Calculated properties

formula, system, functional, remark, isotropic ⁴⁷Ti hyperfine coupling a [MHz], axial ⁴⁷Ti hyperfine coupling b (A∥ = a + 2b) [MHz], quadrupole coupling eQVzz/h of ⁴⁷Ti [MHz], field-gradient asymmetry η, net spin on the atom (in its Voronoi cell) [electrons], net d spin on the atom (in its PAW sphere) [electrons]
rutile (TiO2), "Vac_Ti, charge -3, spin 1/2, about C1 symmetry, nucleus: Ti with 6 O at 1.86 to 2.11 Å, 3.2 Å from the atom with the most spin", HSE06 hybrid DFT, this charge is never the stable one, 0.68, -0.14, -14.9, 0.26, -0.002, -0.001